DFT results

When orthorhombic Ba4Mg3 (Cmmm) is calculated with PBEsol, the average DOS within approximately ±0.4 eV of the Fermi level is 1.286 states/eV per atom.